First-principles data

ZrTiCo2Ni12 (I4/mmm) / GGA-PBEsol / energy of mixing from TiCoNi6 and ZrCoNi6 in the P4/mmm structure 3.277 meV/atom / shear modulus (Hill average) 90.71 GPa / Young's modulus (Hill average) 238.1 GPa / highest zone-centre vibration of the computed cell 278.4 cm⁻¹ / Poisson's ratio (Hill average) 0.312 / longitudinal speed of sound in a polycrystal 6.114 km/s